[r2SCAN+rVV10] OH-terminated α-cristobalite SiO2(101) with 4.9 single Si-OH groups per nm², band of the antisymmetric C-H stretch of CH3 bonded to C (6 modes per cell) at the reacting site after the step O-H* + Hf(NEtMe)4 → O-Hf(NEtMe)3* + HNEtMe, computational cell 1.6 nm² in area (remark: such values missed their lab check in r2SCAN+rVV10; the product may have lower forms): harmonic wavenumber (intensity-weighted mean) = 3092 cm-1, anharmonic wavenumber (Morse estimate) = 2964 cm-1, harmonic wavenumber with D in place of H = 2290 cm-1
[GGA-PBEsol] clean Si(001)-2×1, band of the rock of GeH2 bonded to Ge and Si (mixed with the rock of GeH2 bonded to Ge; motion of the slab's own bonds; one mode per cell) at the reacting site after the step Ge2H6(g) → Ge2H5* + H* (at neighbouring atoms of two dimers in one row (bare Si and bare Si)), 2.4 nm² cell (remark: the product may have lower forms; less sure, as it couples to atoms that were held): harmonic wavenumber = 412 cm-1